Computed values

[r²SCANh] AlB2-type VB2 [No. 191]: magnetization M = 0.03 μB per atom
[PBEsol] cubic spinel CdCr2O4 (remark: in its own antiferromagnetic order): magnetization M = 0.00 μB per atom
[rev-vdW-DF2] Ni1 O4 S1 [No. 63] (remark: in its own antiferromagnetic order): magnetization M = 0.00 μB per atom
[PBE] cubic perovskite KNiF3 (remark: in its own antiferromagnetic order): magnetization M = 0.00 μB per atom
[revPBE+D3] Heusler Pd2TiSn: magnetization M = 0.00 μB per atom
[r²SCAN+U] perovskite NaMnF3 (remark: in its own antiferromagnetic order): magnetization M = 0.00 μB per atom
[r²SCANh] Eu1 Ge1 Li2 S4 [No. 121] (remark: in its own antiferromagnetic order): magnetization M = 0.00 μB per atom
[revPBE+D3] Ni5 Pr1 [No. 191] (remark: 4f moments left out): magnetization M = 0.24 μB per atom